Relaxed structures from a DFT study of B on C's site next to S on C's site in SiC (P63mc); 4H polytype

They can include metastable forms, forms that only their symmetry keeps from distorting, and reference structures, such as a clean host or a free molecule. Many lattices were held, and may come from another functional. Learned potentials proposed many of the starting structures, and made any amorphous part.

A supercell with the defect (1 B, 46 C, 1 S and 48 Si atoms, charge +1), relaxed in r2SCAN:
96
Lattice="9.2337 5.3311 0 -9.2337 5.3311 0 0 5.3311 10.0772" pbc="T T T"
Si 1.539 2.674 0.018
Si -6.123 5.324 0.009
Si 3.044 5.324 0.009
Si -3.09 5.367 0.006
Si 0.012 5.367 0.006
Si -4.645 7.977 0.007
Si -1.539 7.993 0.012
Si 1.567 7.977 0.007
Si 4.616 8.005 0.017
Si -1.54 2.957 0.086
Si 5.925 5.2 0.104
Si 0.231 10.531 0.104
B -1.539 2.664 1.931
C 1.57 2.661 1.894
C -6.151 5.327 1.894
C 3.072 5.327 1.894
C 6.12 5.297 1.925
C -3.092 5.361 1.892
C 0.014 5.362 1.892
C -4.623 7.994 1.892
C -1.539 8 1.892
C 1.545 7.994 1.892
C 4.585 7.992 1.894
C 0.034 10.629 1.924
Si 0.037 1.774 2.54
Si -4.612 4.438 2.518
Si 1.535 4.438 2.517
Si -1.538 4.484 2.54
Si -6.146 7.102 2.526
Si -3.087 7.118 2.517
Si 0.01 7.119 2.517
Si 3.069 7.102 2.526
Si 6.119 7.104 2.54
Si -1.539 9.768 2.523
Si 4.585 4.418 2.552
Si 1.571 9.749 2.552
C 1.546 4.434 4.407
C -1.538 4.467 4.437
C -6.151 7.102 4.419
C -3.08 7.115 4.409
C 0.004 7.116 4.409
C 3.075 7.102 4.419
C 6.138 7.101 4.437
C -4.623 9.767 4.431
C -1.538 9.791 4.406
C 1.547 9.767 4.431
C 4.611 9.765 4.407
C 0.019 12.432 4.438
Si -3.095 5.329 5.002
Si 0.017 5.329 5.002
Si 3.075 5.329 5.04
Si -7.689 7.992 5.041
Si -4.62 7.993 5.042
Si -1.539 8.019 4.996
Si 1.543 7.993 5.042
Si 4.611 7.991 5.041
Si 7.695 7.999 5.017
Si -3.084 10.669 5.04
Si 0.007 10.669 5.04
Si 3.082 10.66 5.04
C 0.025 5.324 6.897
C -4.619 7.995 6.931
C -1.54 8.018 6.892
C 1.54 7.995 6.931
C 4.609 8 6.93
C -6.156 10.661 6.928
C -3.078 10.666 6.924
C -0.002 10.666 6.924
C 3.076 10.661 6.928
C 6.13 10.655 6.897
C -1.54 13.333 6.926
C 1.545 13.332 6.93
Si -1.54 6.216 7.26
Si 1.55 6.223 7.55
Si -3.09 8.9 7.54
Si 0.01 8.9 7.54
Si 6.149 8.878 7.542
Si -4.618 11.555 7.55
Si 1.538 11.555 7.55
Si 4.603 11.554 7.55
Si 0.004 14.209 7.542
Si -6.156 8.888 7.559
Si 3.075 8.888 7.559
Si -1.54 11.556 7.552
S -1.54 6.223 9.432
C -3.106 8.926 9.426
C 0.025 8.926 9.426
C 6.138 8.863 9.449
C -4.621 11.558 9.445
C 1.541 11.558 9.445
C 0.016 14.194 9.449
C 1.569 6.222 9.454
C -6.15 8.887 9.454
C 3.07 8.887 9.454
C -1.54 11.562 9.451
C 4.585 11.554 9.454

A supercell with the defect (1 B, 46 C, 1 S and 48 Si atoms, charge +1), relaxed in HSE06:
96
Lattice="9.2337 5.3311 0 -9.2337 5.3311 0 0 5.3311 10.0772" pbc="T T T"
Si -4.618 2.674 0.017
Si 1.539 2.674 0.017
Si -6.122 5.325 0.008
Si 3.044 5.325 0.008
Si -3.09 5.367 0.006
Si 0.012 5.367 0.006
Si -4.644 7.977 0.006
Si -1.539 7.993 0.012
Si 1.567 7.977 0.006
Si -1.54 2.96 0.085
Si 5.923 5.2 0.105
Si 0.232 10.531 0.105
B -1.539 2.665 1.932
C 1.571 2.661 1.894
C -6.151 5.327 1.894
C 3.072 5.327 1.894
C 6.119 5.297 1.926
C -3.092 5.361 1.892
C 0.014 5.362 1.892
C -4.623 7.994 1.892
C -1.539 8 1.892
C 1.545 7.994 1.892
C 4.584 7.992 1.894
C 0.035 10.629 1.925
Si 0.039 1.773 2.54
Si -4.612 4.438 2.518
Si 1.535 4.438 2.517
Si -1.538 4.486 2.542
Si -6.146 7.101 2.526
Si -3.087 7.119 2.517
Si 0.01 7.119 2.518
Si 3.069 7.101 2.526
Si 6.117 7.103 2.54
Si -1.539 9.769 2.523
Si 4.584 4.418 2.553
Si 1.572 9.749 2.552
C 1.546 4.434 4.407
C -1.538 4.467 4.439
C -6.151 7.102 4.419
C -3.08 7.115 4.41
C 0.004 7.115 4.41
C 3.075 7.102 4.419
C 6.138 7.101 4.438
C -4.623 9.766 4.432
C -1.538 9.791 4.406
C 1.547 9.766 4.432
C 4.611 9.764 4.407
C 0.02 12.432 4.438
Si -3.095 5.329 5.002
Si 0.018 5.329 5.002
Si 3.075 5.329 5.04
Si -7.688 7.991 5.041
Si -4.621 7.993 5.042
Si -1.539 8.019 4.996
Si 1.543 7.993 5.042
Si 4.611 7.991 5.041
Si 7.695 7.998 5.016
Si -3.084 10.669 5.04
Si 0.007 10.669 5.04
Si 3.081 10.66 5.04
C 0.025 5.324 6.897
C -4.619 7.995 6.932
C -1.54 8.019 6.893
C 1.54 7.995 6.932
C 4.609 8 6.93
C -6.156 10.661 6.928
C -3.078 10.667 6.924
C -0.002 10.667 6.924
C 3.076 10.661 6.928
C 6.129 10.655 6.897
C -1.54 13.333 6.926
C 1.545 13.332 6.93
Si -1.54 6.215 7.258
Si -3.091 8.901 7.54
Si 0.01 8.9 7.54
Si 6.149 8.877 7.542
Si -4.618 11.555 7.55
Si 1.538 11.555 7.55
Si 4.603 11.554 7.55
Si 0.004 14.208 7.542
Si 1.55 6.223 7.55
Si -6.156 8.888 7.559
Si 3.075 8.888 7.559
Si -1.54 11.556 7.552
S -1.54 6.223 9.432
C -3.106 8.927 9.425
C 0.026 8.927 9.425
C 6.138 8.862 9.449
C -4.621 11.558 9.445
C 1.541 11.559 9.445
C 0.016 14.194 9.449
C 1.569 6.223 9.454
C -6.15 8.887 9.453
C 3.07 8.887 9.454
C -1.54 11.562 9.451
C 4.585 11.554 9.453

A supercell with the defect (1 B, 46 C, 1 S and 48 Si atoms, charge +1), relaxed in PBEsol:
96
Lattice="9.2337 5.3311 0 -9.2337 5.3311 0 0 5.3311 10.0772" pbc="T T T"
Si -4.618 2.674 0.017
Si 1.539 2.674 0.017
Si -6.123 5.325 0.008
Si 3.045 5.325 0.009
Si -3.09 5.367 0.006
Si 0.011 5.366 0.006
Si -4.644 7.977 0.006
Si -1.539 7.993 0.011
Si 1.566 7.978 0.006
Si -1.54 2.962 0.088
Si 5.923 5.199 0.106
Si 0.233 10.53 0.105
B -1.539 2.663 1.936
C 1.571 2.661 1.894
C -6.151 5.327 1.894
C 3.073 5.327 1.894
C 6.12 5.298 1.929
C -3.091 5.36 1.892
C 0.014 5.361 1.892
C -4.623 7.994 1.892
C -1.539 8 1.892
C 1.544 7.995 1.892
C 4.584 7.992 1.894
C 0.034 10.63 1.928
Si 0.04 1.772 2.541
Si -4.612 4.437 2.517
Si 1.535 4.438 2.517
Si -1.537 4.486 2.542
Si -6.145 7.101 2.526
Si -3.086 7.119 2.518
Si 0.009 7.12 2.518
Si 3.068 7.101 2.526
Si 6.116 7.102 2.541
Si -1.539 9.769 2.523
Si 4.584 4.417 2.553
Si 1.572 9.749 2.553
C 1.547 4.433 4.406
C -1.538 4.467 4.439
C -6.151 7.102 4.418
C -3.08 7.115 4.41
C 0.004 7.116 4.41
C 3.075 7.102 4.418
C 6.138 7.101 4.438
C -4.623 9.767 4.432
C -1.538 9.792 4.406
C 1.546 9.767 4.432
C 4.61 9.764 4.407
C 0.02 12.432 4.438
Si -3.095 5.329 5.002
Si 0.019 5.33 5.002
Si 3.075 5.33 5.04
Si -7.688 7.992 5.041
Si -4.62 7.993 5.042
Si -1.539 8.02 4.996
Si 1.543 7.993 5.042
Si 4.611 7.992 5.042
Si 7.695 7.999 5.015
Si -3.084 10.669 5.04
Si 0.007 10.669 5.041
Si 3.082 10.66 5.04
C 0.028 5.322 6.897
C -4.619 7.994 6.931
C -1.54 8.021 6.893
C 1.54 7.994 6.931
C 4.609 8 6.93
C -6.155 10.661 6.928
C -3.078 10.667 6.924
C -0.002 10.667 6.924
C 3.076 10.661 6.928
C 6.126 10.653 6.897
C -1.54 13.332 6.924
C 1.546 13.331 6.93
Si -1.54 6.215 7.255
Si -3.091 8.9 7.539
Si 0.01 8.9 7.54
Si 6.149 8.877 7.542
Si -4.618 11.555 7.549
Si 1.537 11.555 7.549
Si 0.003 14.208 7.541
Si 1.551 6.224 7.55
Si -6.156 8.889 7.559
Si 3.075 8.889 7.559
Si -1.54 11.556 7.552
Si 4.602 11.555 7.55
S -1.54 6.225 9.432
C -3.109 8.927 9.424
C 0.028 8.926 9.425
C 6.139 8.861 9.447
C -4.621 11.558 9.444
C 1.541 11.559 9.444
C 0.015 14.192 9.447
C 1.57 6.225 9.452
C -6.151 8.888 9.453
C 3.07 8.887 9.453
C -1.54 11.561 9.451
C 4.584 11.556 9.452

A supercell with the defect (1 B, 46 C, 1 S and 48 Si atoms, charge +1), relaxed in RPBE:
96
Lattice="9.2337 5.3311 0 -9.2337 5.3311 0 0 5.3311 10.0772" pbc="T T T"
Si -4.618 2.674 0.017
Si 1.539 2.674 0.017
Si -6.123 5.325 0.008
Si 3.045 5.325 0.008
Si -3.089 5.366 0.006
Si 0.011 5.366 0.006
Si -4.644 7.978 0.006
Si -1.539 7.992 0.011
Si 1.566 7.978 0.006
Si -1.54 2.962 0.09
Si 5.923 5.199 0.106
Si 0.233 10.53 0.105
B -1.539 2.663 1.937
C 1.57 2.661 1.894
C -6.151 5.327 1.894
C 3.072 5.327 1.894
C 6.121 5.299 1.928
C -3.091 5.36 1.892
C 0.013 5.361 1.892
C -4.623 7.994 1.892
C -1.539 8 1.892
C 1.544 7.995 1.892
C 4.585 7.992 1.894
C 0.033 10.631 1.928
Si 0.039 1.773 2.541
Si -4.612 4.437 2.517
Si 1.535 4.438 2.517
Si -1.538 4.485 2.541
Si -6.145 7.101 2.526
Si -3.086 7.119 2.518
Si 0.009 7.119 2.518
Si 3.069 7.101 2.526
Si 6.117 7.103 2.54
Si -1.539 9.769 2.523
Si 4.584 4.418 2.553
Si 1.572 9.749 2.553
C 1.547 4.433 4.407
C -1.538 4.467 4.438
C -6.151 7.102 4.418
C -3.08 7.115 4.41
C 0.004 7.116 4.41
C 3.075 7.102 4.418
C 6.138 7.101 4.437
C -4.623 9.767 4.432
C -1.538 9.792 4.406
C 1.546 9.767 4.432
C 4.611 9.764 4.407
C 0.02 12.432 4.437
Si -3.095 5.33 5.002
Si 0.018 5.33 5.002
Si 3.075 5.33 5.04
Si -7.688 7.992 5.041
Si -4.621 7.993 5.042
Si -1.539 8.019 4.996
Si 1.543 7.993 5.042
Si 4.611 7.992 5.041
Si 7.695 7.998 5.015
Si -3.084 10.669 5.04
Si 0.007 10.668 5.04
Si 3.082 10.66 5.04
C 0.028 5.322 6.898
C -4.619 7.994 6.932
C -1.54 8.021 6.893
C 1.54 7.994 6.931
C 4.609 8 6.93
C -6.155 10.661 6.928
C -3.078 10.667 6.924
C -0.002 10.667 6.924
C 3.076 10.661 6.928
C 6.126 10.653 6.898
C -1.54 13.332 6.924
C 1.545 13.331 6.93
Si -1.54 6.215 7.255
Si -3.09 8.9 7.54
Si 0.01 8.9 7.54
Si 6.15 8.877 7.542
Si -4.618 11.555 7.549
Si 1.537 11.554 7.549
Si 0.003 14.208 7.541
Si 1.551 6.224 7.55
Si -6.156 8.889 7.559
Si 3.075 8.889 7.559
Si -1.54 11.556 7.552
Si 4.602 11.555 7.55
S -1.54 6.225 9.432
C -3.108 8.926 9.424
C 0.028 8.925 9.425
C 6.14 8.86 9.446
C -4.621 11.558 9.444
C 1.541 11.558 9.444
C 0.014 14.192 9.446
C 1.57 6.225 9.452
C -6.151 8.888 9.453
C 3.07 8.887 9.453
C -1.54 11.561 9.45
C 4.584 11.557 9.452
